## InGaZnO4 (amorphous), O atom (bonded to 3 In and 2 Ga at 1.92 to 2.54 Å), quenched sample no. 2, free of defects
LAK on r2SCAN geometries results
remark: such values missed their lab check; a learned potential made the glass; the sign means little, as η is near 1
¹⁷O quadrupole coupling C_Q (eQV_zz/h): 2.45 MHz